[transition-state theory on rev-vdW-DF2//r2SCAN+rVV10 (no better than guessing on published processes)] unterminated Ru(0001) versus AlN(0001) bearing three NH2 and one NH3 per four top-layer Al atoms (one on each atom), initial uptake of dicarbonyl(cyclopentadienyl)(ethyl)ruthenium with no inhibitor, precursor pressure at the surface 10 Pa (remark: this method missed its lab check on sticking probabilities; first steps on ideal surfaces, not a film's selectivity; this approach missed its lab check on selectivity; uptake on AlN may be too low; uptake on Ru(0001) may be too high): orders of magnitude by which uptake on Ru(0001) is faster than on AlN at 150 °C = 24.6, orders of magnitude by which uptake on Ru(0001) is faster than on AlN at 250 °C = 20.7, orders of magnitude by which uptake on Ru(0001) is faster than on AlN at 350 °C = 18.0